Calculated properties

orthorhombic Li3TiF8 in No. 63 by r2SCAN → mean Bader basin volume V_Bader of Li 3.1 Å3, mean Bader basin volume V_Bader of Ti 6.4 Å3, mean Bader basin volume V_Bader of F 14.8 Å3
monoclinic FrTlSb in No. 12 by r2SCAN+rVV10 → formation enthalpy -0.35 eV per atom